Task: estimate the hybrid DFT (HSE06) result for a complex of an aluminum atom occupying a zirconium lattice site and an interstitial hydrogen atom in monoclinic ZrO2 (charge +1, spin 1/2, about C1 symmetry, nucleus: O with 3 Zr at 2.14 to 2.23 Å, with the most spin) (remark: a lower, rearranged state exists).
Answer: spin-up minus spin-down p occupation in the atom's PAW sphere 0.636 electrons

Task: estimate the optB88-vdW//rev-vdW-DF2 result for C2H6(ads) on Ir(100) (remark: the same calculation in rev-vdW-DF2 missed its lab check on binding energies).
Answer: Gibbs free energy change on adsorption (harmonic) at 200 °C and 10 Pa 0.60 eV, Gibbs free energy change on adsorption (harmonic) at 300 °C and 10 Pa 0.79 eV and Gibbs free energy change on adsorption (harmonic) at 400 °C and 10 Pa 0.98 eV

Task: estimate the r²SCAN on HSE06 geometries result for a silver atom occupying a silicon lattice site in β-Si3N4 (charge -2, spin 1/2, about Cs symmetry, nucleus: N with 2 Si at 1.65 Å and 1 Ag at 2.05 Å, 2.05 Å from the atom with the most spin) (remark: in a test radical the isotropic part was over 25% off the all-electron value).
Answer: a_iso(¹⁴N) 20.1 MHz and nitrogen-14 anisotropic hyperfine parameter (A∥ − a)/2 4.98 MHz

Q: What does DFT (r2SCAN) give for Si3Ge (P-4m2) with Sn on 1.04% of the Si sites (3.8×10²⁰ cm⁻³) (ordered alloy, periodic array of neutral dopants, site beside 2 Si and 2 Ge, at the undoped r2SCAN lattice, site symmetry mm2, no spin-orbit coupling) (remark: the same calculation in HSE06 missed its lab check; another form is close in energy, and other methods may prefer it)?
A: The calculated change in Eg with doping (host-like valence edge to host-like conduction edge) is -0.020 eV.

Task: estimate the RPBE//rev-vdW-DF2 result for the reaction Ru(Me-amd)2(CO)2* → Ru(Me-amd)2(CO)* + CO* on Ru(0001) precovered with 12.6 Si per nm² (1.59 nm² cell, Me-amd: N,N'-dimethylacetamidinate) (remark: the layer has a lower arrangement that the search missed; the surface itself rearranges; the layer rearranges into a lower form than its reference; the search may have missed a lower arrangement of the layer; the clean surface was searched harder than the layer; DFT didn't follow the whole path; it binds differently on the clean surface).
Answer: difference in gas-referenced transition-state energy between the covered and clean surfaces (covered − clean) 2.48 eV

Q: What does PBEsol ΔSCF on r²SCAN+rVV10 geometries give for a surface Hf atom (bonded to 3 O and 4 F, and to C of the adsorbate; 2.2 Å below the adsorbate-free surface's top heavy atom) beside intact adsorbed AlMe3 on fluorinated (-111) facet of m-HfO2 (θ_F = 18.3 nm⁻²) (surface coverage 0.76 nm⁻²) (remark: its lab check passed, but had no case like this; the surface is metastable, as it has a lower form; partly dissociated, with a bond stretched by over 18%; at best metastable, as a reacted form is lower; a bond of the surface opens; less sure, as electrons probably drifted into a level that the hole pulls down; less sure for a transition metal in a compound)?
A: The XPS chemical shift of Hf 4f7/2 from the substrate component is 0.56 eV.

Q: What does DD-RSH-CAM give for a platinum atom occupying an yttrium lattice site in YAl3N4 (No. 8) (atomically ordered alloy) (remark: spin-orbit coupling matters here, and is left out; less sure for a partly filled d or f shell)?
A: The (−2/−1) double acceptor level above the valence band is 3.36 eV and the (−2/−1) double acceptor level below the conduction band is 0.90 eV.

Task: estimate the rev-vdW-DF2 result for the band of the O-H stretch of weakly hydrogen-bonded OH bonded to Si (the lower in wavenumber of 2 such; 2 modes per cell) at the reacting site before the step O-H* + HfI4 → O-HfI3* + HI on hydroxylated α-cristobalite SiO2(101) (single silanols, 4.9 OH/nm²) (1.6 nm² surface cell).
Answer: mean internuclear distance r of the bonds taking part in the stretch 0.981 angstrom

Q: What does r²SCAN+rVV10 give for NO adsorption on chlorinated rutile-phase TiO2(110) (2.6 Cl_t and 2.6 Cl_br per nm²) (intact molecule, surface coverage 0.87 nm^-2)?
A: The shortest N_ads–Ti_surf bond distance is 2.40 angstrom and the largest change in N–O bond distance upon adsorption is -0.007 angstrom.

Q: What does rev-vdW-DF2 give for atomic H adsorbed on Mo(110) precovered with 2.3 (EtCp) per nm² (1.75 nm² cell) (remark: this method missed its lab check on clean surfaces)?
A: The ΔE_form, H2(g) reference is -0.71 eV.

Q: What does BEEF-vdW on rescaled rev-vdW-DF2 geometries give for the S adatom on the Si-terminated Mo3Si(110) surface (1.5 × 10¹⁴ S atoms/cm², lowest-energy position) (remark: the same calculation in rev-vdW-DF2 missed its lab check on pure metals)?
A: The sulfur chemisorption energy (gas reference: H2S minus H2, exothermic negative) is -1.69 eV.

Q: What does DD-r²SCAN give for a complex of substitutional aluminum and substitutional nitrogen in Ge-I (net magnetization 0 μB (q = 0), 1 μB (q = -1)) (remark: one charge is never the lowest (negative U); such values missed their lab check)?
A: The reorganisation energy λ for q = 0, starting at the q = -1 equilibrium geometry is 0.49 eV, the dimensionless Huang–Rhys coupling constant S for the defect relaxing in charge state 0 from its charge -1 geometry is 21, the effective harmonic phonon energy of the q = 0 potential energy curve in the 0/-1 configuration coordinate diagram is 23 meV and the effective harmonic phonon energy of the q = -1 potential energy curve in the 0/-1 configuration coordinate diagram is 12 meV.

Task: estimate the hybrid DFT (HSE06) result for a Si vacancy with added 3 H near the interface of amorphous SiO2 on amorphous InGaZnO4 (depth in a-SiO2 = 1.8 Å, relative to interface 1) (remark: one site in one model; includes a wider rearrangement of the stack; an unsure charge correction; not checked against measurements).
Answer: energy released on binding 3 free H atoms at constant charge -1 13.79 eV and total energy gain from adding 3 free H atoms, with the Fermi level at the bottom of the conduction band of amorphous InGaZnO4 12.21 eV

Q: What does ωB97M-V//ωB97X-D3(BJ) give for the gas-phase dissociative electron attachment e⁻ + Pt(MeCp)HMe2 → Pt(MeCp)HMe + CH3⁻ (remark: not checked against measurements)?
A: The 0 K thermochemical threshold energy is 2.27 eV.

Task: estimate the RPBE result for a single Pd adatom at a B step (with a triangular microfacet) of Au(111).
Answer: step attachment energy at the ascending step edge, relative to the terrace (negative if bound to the step) -0.591 eV

Task: estimate the ωB97X-D3(BJ) result for Ru(CH2CHCHCH2)(CO)2 + CH4 → RuH(CH2CHCHCH2)(CH3)(CO)2 (gas phase, oxidative addition).
Answer: TS entropy at 298 K and 1 bar relative to separated reactants (singlet pathway, step 2 of 2) -143.9 J/(mol K) and zero-point vibrational energy (ZPVE) of the transition state relative to the separated reactants for singlet step 2 of 2 -0.3 kJ/mol

Q: What does DFT (r2SCAN) give for a complex of a calcium atom occupying a gallium lattice site and a gallium self-interstitial in beta-Ga2O3 (minimum-energy configuration at every charge state) (remark: not checked against measurements)?
A: The algebraically smallest eigenvalue of Pij, the elastic dipole tensor, in the 0 charge state (positive if the crystal expands) is 30.3 eV, the second-largest principal component of the elastic dipole tensor for charge state 0 (positive if the defect expands the lattice) is 36.7 eV and the elastic dipole tensor, max. principal value (q = 0, > 0 for expansion) is 41.0 eV.

Task: estimate the r²SCAN with semicore states result for an In atom (bonded to 4 O at 2.03 to 2.14 Å) in amorphous In-Zn oxide (In:Zn = 5:1) (defect-free, quenched sample 5) (remark: such values missed their lab check, which had only other elements; a learned potential made the glass).
Answer: ¹¹⁵In quadrupole coupling C_Q (eQV_zz/h) 307 MHz

Task: estimate the DFT (r2SCAN) result for polar orthorhombic (Pca21) HfO2 with Gd on 6.25% of the cation sites and compensating vacancies on 1.56% of the O sites ((111) film at +1% biaxial strain, one quasi-random Hf30Gd2O63 cell, uniform polarization reversal with oxygen crossing the cation planes, through Pbcm) (remark: the same calculation in r2SCAN+rVV10 missed its lab check; real films switch at far lower fields).
Answer: intrinsic coercive field from the maximum slope of the switching path, forward 19.8 MV/cm and intrinsic switching field from the maximum slope of the energy path, backward 19.2 MV/cm

Task: estimate the HSE06 on r²SCAN geometries result for an O atom (bonded to 3 Ga; 3.60 Å from the defect) at an O vacancy holding one H (charge +1; as H on metal; the missing O was bonded to 2 Ga and 1 Zn; nearest metals Ga at 1.8 Å, Ga at 2.2 Å, Zn at 2.4 Å, Ga at 2.9 Å and Ga at 3.1 Å) in amorphous gallium zinc oxide with an atomic Ga:Zn ratio of 5:1 (remark: such values missed their lab check; a learned potential made the glass).
Answer: ¹⁷O NMR quadrupolar coupling parameter C_Q 5.95 MHz

Q: What does HISS give for Mg on Si's site next to Mg on Si's site in 4H-SiC (P63mc) (on the hexagonal site of Si and the quasi-cubic site of Si, net spin 5 μB at charge +1 and 4 μB at charge 0, in a metastable form at charge 0) (remark: the spin is unsure; such values missed their lab check)?
A: The vertical emission energy for radiative electron capture at charge state +1 is 2.80 eV, the vertical defect-to-conduction-band transition energy, initial charge 0 is 3.58 eV, the classical (Franck-Condon) emission energy for radiative hole capture at charge 0 is 0.10 eV and the vertical photoionization energy for hole emission from charge state +1 is 0.88 eV.

Q: What does r²SCAN on HSE06 geometries give for a complex of substitutional magnesium and substitutional oxygen in diamond (C) (charge -1, spin 1/2, about Cs symmetry, nucleus: C with 4 C at 1.50 to 1.56 Å, 1.5 Å from the atom with the most spin)?
A: The spin density integrated over the atom's Voronoi cell is -0.011 electrons.

Q: What does ωB97M-V/SMD//B3LYP-D4 with no outer waters give for the aqueous equilibrium [In(H2O)6]³⁺ + CN⁻ ⇌ [In(CN)(H2O)5]²⁺ + H2O (ligand, in any protonation state: cyanide) (remark: this method missed its lab check; the method's mean absolute error on like measurements is 9.3 log units)?
A: The log10 of the association constant at 25 °C is 15.3 and the ΔrG° at 25 °C is -87.4 kJ/mol.

Task: estimate the r²SCAN with half a core hole result for an O atom (of a hydroxyl; neighbours In at 2.14 Å (which has 5 O), In at 2.25 Å (5 O); H at 0.979 Å; 0.98 Å from the defect) at interstitial H (charge +1; as a hydroxyl; nearest metals In at 2.6 Å, In at 2.6 Å, In at 2.6 Å, Zn at 2.7 Å and Zn at 3.0 Å) in a-InGaZnO4 cooled at a rate of 3 × 10¹² K/s (1 eV broadening applied, energy calibrant: measured ZnO peak) (remark: such values missed their lab check; a learned potential made the glass).
Answer: O K-edge absorption onset at a cross section of 0.25 Mb 532.68 eV, center of mass of the O K-edge XAS spectrum between 528 and 548 eV 539.82 eV, photon energy of the 1st of 3 absorption maxima at the oxygen K edge 534.0 eV, position of the 2nd of 3 oxygen K-edge absorption peaks 539.1 eV and energy of the 3rd of 3 absorption maxima at the oxygen K edge 540.5 eV

Q: What does r²SCAN ΔSCF on r²SCAN+rVV10 geometries give for a Si atom (bonded to N and 3 C) of intact adsorbed SiMe3(NH2) on pristine Cu(111) (surface coverage 1.14 nm⁻²) (remark: not checked against measurements; the hole is probably overscreened in this small cell)?
A: The core-level Si 2p3/2 binding-energy shift (relative to Si bonded to N and 3 C in gaseous SiMe3(NH2), after adding the adsorbate-free surface's work function) is -0.01 eV and the final-state (screening) part of the Si 2p3/2 shift (relative to Si bonded to N and 3 C in gaseous SiMe3(NH2), after adding the adsorbate-free surface's work function) is -1.72 eV.

Q: What does PBEsol on HSE06 geometries give for a complex of a gallium atom occupying an indium lattice site and a gallium atom occupying an indium lattice site in bixbyite In2O3 (No. 206) (charge +1, spin 1/2, on the In site with 6 O at a mean 2.18 Å and the In site with 6 O at a mean 2.19 Å, about C1 symmetry, nucleus: Ga with 5 O at 1.90 to 2.06 Å, part of the defect, 2.75 Å from the atom with the most spin)?
A: The spin density integrated over the atom's Voronoi cell is -0.003 electrons.

Q: What does r²SCAN molecular dynamics give for the recoil ejection of Cl from the surface of (100)-oriented Si0.5Ge0.5 (2×1 reconstruction, starting termination of one H per dimer atom, subsequent HCl uptake of 2.4 nm⁻²) (kick along the outward normal to the Cl atom, which has 1 Cl-Si bond to the surface and is outermost, 1.22 nm² cell at 0 K, one trajectory after a recoil of 4.203 eV, the departing fragment being the kicked atoms with any ligands that hung on them, less any that have broken away)?
A: The force pulling the departing fragment back at t = 10.71 fs is 1.88 eV/Å, the force pulling the departing fragment back at t = 23.46 fs is 2.39 eV/Å, the force pulling the departing fragment back at t = 38.86 fs is 2.55 eV/Å, the force pulling the departing fragment back at t = 69.66 fs is 1.20 eV/Å, the force pulling the departing fragment back at t = 131.26 fs is 0.89 eV/Å and the force pulling the departing fragment back at t = 243.46 fs is 0.82 eV/Å.

Q: What does DD-PBE0 on HSE06 geometries give for a complex of a lithium atom occupying a gallium lattice site and a magnesium atom occupying a gallium lattice site in wurtzite GaN (charge -1, spin 1, about Cs symmetry, nucleus: Ga with 4 N at 1.90 to 1.96 Å, 3.93 Å from the atom with the most spin, mean of 2 alike) (remark: the isotropic part lacks core polarization)?
A: The A_iso(⁶⁹Ga) is -46.7 MHz and the axial hyperfine coupling constant b of ⁶⁹Ga (with A∥ = a + 2b) is 0.86 MHz.

Task: estimate the DFT (r2SCAN) result for a complex of a nitrogen atom occupying a selenium lattice site and a nitrogen atom occupying a selenium lattice site in 2H-WSe2 (No. 194) (2H polytype, at the measured lattice, charge 0, Cs symmetry, local vibrational mode: the highest of 8, shared by the defect's N and N).
Answer: mode kinetic energy fraction on the second of the defect's two N atoms 0.69, fractional contribution of one of the defect's two nitrogen atoms to the kinetic energy of the mode 0.28 and vibration angle from the c-axis for the other defect N atom 75 deg

Q: What does LDA on r²SCAN+rVV10 geometries give for a polar o-phase (Pca21) Hf0.5Zr0.5O2 (001) layer between two grounded Si-terminated CoSi2 (001) contacts (8 cation planes thick, ordered alloy, fluorite-type CoSi2 strained to fit the film, abrupt single-domain model, polarization counted from cubic fluorite, with 1/2 O added and 1/2 H added for each outermost cation at its top interface, polarized away from the top interface) (remark: not checked against measurements; the electrode is strained by up to 5.1%; an electrode reconstructed)?
A: The out-of-plane electric field Ez inside the film (negative if antiparallel to P) is -3.9 MV/cm.

Task: estimate the LAK ΔSCF on r²SCAN geometries result for an O atom (neighbours Ga at 1.96 Å (which has 4 O), Zn at 2.02 Å (4 O), Ga at 2.07 Å (4 O), Zn at 2.10 Å (4 O); 2.48 Å from the defect) at an O vacancy (charge +2; the missing O was bonded to 1 Ga and 3 Zn; nearest metals Ga at 2.1 Å, Zn at 2.3 Å, Zn at 2.4 Å, Zn at 2.5 Å and Zn at 3.2 Å) in amorphous Ga-Zn oxide (Ga:Zn = 1:2) (remark: not checked against measurements; a learned potential made the glass; without the cell's charged background, about 0.2 eV higher per unit of positive charge).
Answer: O 1s BE shift vs. mean O BE of the defect-free film 0.90 eV

Q: What does HSE06 on r²SCAN geometries give for a Zn atom (bonded to 4 O; 3.43 Å from the defect) at an O vacancy holding one H (charge +1; as H on metal; the missing O was bonded to 1 Ga and 3 Zn; nearest metals Zn at 1.7 Å, Zn at 2.1 Å, Zn at 2.2 Å, Ga at 3.0 Å and Zn at 3.4 Å) in amorphous gallium zinc oxide with an atomic Ga:Zn ratio of 1:5 (remark: such values missed their lab check; a learned potential made the glass)?
A: The ⁶⁷Zn quadrupolar coupling constant C_Q is 32.2 MHz.